## trigonal Cd2OS (P3m1), neutral point defect V_Cd (next to 1 O), 36-atom supercell
DFT-r2SCAN results
remark: doubtful
total spin moment per cell: 0.500 μB
largest local magnetic moment (spin contribution): 0.126 μB

## scheelite-type CaWO4, point defect Fe_W, Fe doping level: 12.5%
r²SCAN+rVV10 results
total spin moment per cell: 2 μB
largest local magnetic moment (spin contribution): 1.363 μB

## β-MgMoO4, point defect Cu_Mo (site 1 of 2), 1-in-4 replacement
WC results
total spin moment per cell: 3 μB
largest local magnetic moment (spin contribution): 0.588 μB

## monoclinic ScAlTa2O8 (P2/m), point defect Hg_Al, 1-in-4 replacement
WC results
total spin moment per cell: 1 μB
largest local magnetic moment (spin contribution): 0.207 μB